orthorhombic InLa2Ni2 (space group Cmmm, No. 65) by PBEsol => shear modulus μ 25 GPa, modulus of elasticity in tension 67 GPa
orthorhombic OTi3 (space group Pmma, No. 51) by r2SCAN => shear modulus μ 105 GPa, modulus of elasticity in tension 255 GPa
PdAlF5 (space group C2/c) by r2SCAN => shear modulus μ 38 GPa, modulus of elasticity in tension 96 GPa
La2Y7HgN9 (space group P4/mmm) by r2SCAN => shear modulus μ 48 GPa, modulus of elasticity in tension 121 GPa
rhombohedral HfMgN3Ta (space group R3m, No. 160) by r2SCAN => shear modulus μ 160 GPa, modulus of elasticity in tension 388 GPa
triclinic Mg2O8Sn3 (space group P-1, No. 2) by r2SCAN => shear modulus μ 72 GPa, modulus of elasticity in tension 184 GPa
trigonal IrNi3S8 (space group P-3m1, No. 164) by r2SCAN => shear modulus μ 29 GPa, modulus of elasticity in tension 73 GPa
tetragonal ordered Mg0.5Cd0.5S (space group P4/mmm, No. 123) by r2SCAN+rVV10 => shear modulus μ 47 GPa, modulus of elasticity in tension 119 GPa
hexagonal ruthenium monoboride (space group P-6m2, No. 187) by PBEsol => shear modulus μ 195 GPa, modulus of elasticity in tension 489 GPa
InTa3Si6N12 (space group P-62m) by r2SCAN+rVV10 => shear modulus μ 53 GPa, modulus of elasticity in tension 139 GPa
monoclinic Fe4Mn3O16Zn4 (space group Cm, No. 8) by r2SCAN+U => shear modulus μ 66 GPa, modulus of elasticity in tension 176 GPa
tetragonal La3N6Nb2 (space group I4/mmm, No. 139) by r2SCAN => shear modulus μ 83 GPa, modulus of elasticity in tension 213 GPa
tetragonal Hf2NPd (space group P4/nmm, No. 129) by r2SCAN => shear modulus μ 93 GPa, modulus of elasticity in tension 241 GPa
monoclinic AcSe2 (space group P2_1/c, No. 14) by r2SCAN+rVV10 => shear modulus μ 34 GPa, modulus of elasticity in tension 87 GPa
Sc3O (space group P63/mcm) by r2SCAN => shear modulus μ 55 GPa, modulus of elasticity in tension 137 GPa
triclinic As2Cs8Se7 (space group P-1, No. 2) by r2SCAN+rVV10 => shear modulus μ 5 GPa, modulus of elasticity in tension 13 GPa
tetragonal FeMn15N20V4 (space group P-4, No. 81) by r2SCAN => shear modulus μ 56 GPa, modulus of elasticity in tension 149 GPa
orthorhombic AlAu4Pd5 (space group Cmmm, No. 65) by PBEsol => shear modulus μ 38 GPa, modulus of elasticity in tension 107 GPa
rhombohedral HgMg3SSe3 (space group R3m, No. 160) by r2SCAN+rVV10 => shear modulus μ 16 GPa, modulus of elasticity in tension 45 GPa
trigonal Al4C15N3PSi13 (space group P3, No. 143) by r2SCAN => shear modulus μ 181 GPa, modulus of elasticity in tension 427 GPa
TiFeIrAl (space group F-43m) by r2SCAN => shear modulus μ 145 GPa, modulus of elasticity in tension 359 GPa
GeOsSe (space group P21/c) by r2SCAN+rVV10 => shear modulus μ 115 GPa, modulus of elasticity in tension 277 GPa
cubic InLaPt4 (space group F-43m, No. 216) by r2SCAN => shear modulus μ 50 GPa, modulus of elasticity in tension 137 GPa
monoclinic C5Cr7 (space group C2/m, No. 12) by r2SCAN => shear modulus μ 109 GPa, modulus of elasticity in tension 268 GPa
FeAl2O4 (space group I41/amd) by r2SCAN+U => shear modulus μ 86 GPa, modulus of elasticity in tension 226 GPa [observed: FeAl2O4 (spinel, Fd-3m): shear modulus 83.95 GPa (298 K, Hill average from single-crystal constants, ultrasonic pulse)]
rhombohedral CoNi3Te8 (space group R-3, No. 148) by r2SCAN => shear modulus μ 43 GPa, modulus of elasticity in tension 97 GPa
Cs2B3C13 (space group Pmm2) by r2SCAN => shear modulus μ 55 GPa, modulus of elasticity in tension 139 GPa
monoclinic antimony(V) fluoride (space group C2/c, No. 15) by r2SCAN+rVV10 => shear modulus μ 17 GPa, modulus of elasticity in tension 40 GPa
tetragonal N9NaSc9 (space group P4/mmm, No. 123) by r2SCAN => shear modulus μ 107 GPa, modulus of elasticity in tension 255 GPa
monoclinic N32Si21Sr7 (space group Pm, No. 6) by r2SCAN => shear modulus μ 100 GPa, modulus of elasticity in tension 251 GPa
hexagonal C7W8 (space group P-6m2, No. 187) by r2SCAN => shear modulus μ 207 GPa, modulus of elasticity in tension 524 GPa
monoclinic Al5LiN4O2 (space group P2/m, No. 10) by r2SCAN => shear modulus μ 96 GPa, modulus of elasticity in tension 240 GPa